DFT results

hexafluorobutadiene adsorbed on amorphous SiO2 with 4.1 Si-CH3 per nm², coverage 0.69 per nm², reacted: split into C5H3F5 (with CH3 from the surface, unbound) and F (on Si), 1 C-F bond opened and 1 C-C bond formed by r²SCAN+rVV10 (remark: not checked against measurements; one small patch, and a learned potential made the glass; other products may be lower) => reactive chemisorption energy, gas-phase reference (negative = exothermic) -3.21 eV
NH2 on 1 ML H-capped Si(111) (one H atop each top Si), coverage 0.87 per nm², reacted: NH3 (with H from the surface, on Si) by rev-vdW-DF2//r²SCAN+rVV10 (remark: not checked against measurements; electrons probably enter the slab's conduction band, so it's sensitive to the cell and method; other products may be lower) => reactive chemisorption energy, gas-phase reference (negative = exothermic) -1.91 eV